Calculated properties

r²SCAN+rVV10 predicts that La₂AsTe (P4/mmm) has an avg. Bader charge (La) of 1.59 e, an avg. Bader charge (As) of -1.76 e and an avg. Bader charge (Te) of -1.41 e.